At the ωB97X-D3(BJ) level, gaseous GeCl3NH2 shows a molecular dipole moment of 2.40 D.
According to ωB97X-D3(BJ), gaseous Ir(OH)3F3 has a molecular dipole moment of 2.13 D.
At the ωB97X-D3(BJ) level, gaseous PtH(CH3)2(OH)(CO) (remark: a species has a lower, rearranged form) shows a molecular dipole moment of 2.46 D.
According to rev-vdW-DF2, gaseous Ni(hfac)2(MeCN)2 (from the crystal with space group Cmce, 2 formula units per primitive cell) has a molecular dipole moment of 0.14 D, a ⟨Ni–N⟩ of 2.011 Å and a ⟨Ni–O⟩ of 2.027 Å.
According to ωB97X-D3(BJ), gaseous WOFI3 has a molecular dipole moment of 1.10 D.
According to ωB97X-D3(BJ), gaseous MoH(EtCp)2(OH) has a molecular dipole moment of 1.63 D.
According to ωB97X-D3(BJ), gaseous IrH(EtCp)(OH)(CO) has a molecular dipole moment of 3.65 D.
At the rev-vdW-DF2 level, gaseous Sc(C8H13O3)3 (C8H13O3 has SMILES CC([O-])=CC(=O)OC(C)(C)C) (from the crystal with space group P21/c, 4 formula units per primitive cell, hypothetical packing copied from the Fe analogue) shows a molecular dipole moment of 3.47 D and a ⟨Sc–O⟩ of 2.101 Å.
At the ωB97X-D3(BJ) level, gaseous BBr2NH2 shows a molecular dipole moment of 2.85 D.
At the ωB97X-D3(BJ) level, gaseous RhO(hfac)(CO) (hfac: hexafluoroacetylacetonate) shows a molecular dipole moment of 1.78 D.
At the ωB97X-D3(BJ) level, gaseous Hf(NH2)2I2 shows a molecular dipole moment of 3.24 D.
According to ωB97X-D3(BJ), gaseous NiHBrCl2 (remark: spin-contaminated; a species has a lower, rearranged form) has a molecular dipole moment of 0.53 D.